Simulation summary

SmNiO2(OH) (Pmc21)
functional: r²SCAN+U
E_form: -2.20 eV/atom

trigonal Tl2GeBr6 (P-3m1, no. 164)
functional: rev-vdW-DF2
mean atomic volume: 30.8 Å³ per atom

monoclinic KTaS3 (Cc, no. 9), element: K
functional: PBEsol, harmonic
softest optical mode frequency at q = 0 in GGA-PBEsol (negative if unstable): 32 cm-1
PBEsol wavenumber of the highest mode at q = 0 with no LO-TO correction: 454 cm-1
minimum phonon wavenumber over wave vectors that double the unit cell (DFT-PBEsol, negative when imaginary): 22 cm-1
PBEsol frequency of the most unstable phonon mode (negative, or 0 if no mode is unstable): 0 cm-1
highest phonon frequency calculated with PBEsol: 467 cm-1
average phonon frequency (PBEsol): 181 cm-1

hexagonal Sr2Zn2O(BO3)2 (P-6, no. 174)
functional: r²SCAN
E_form: -2.54 eV/atom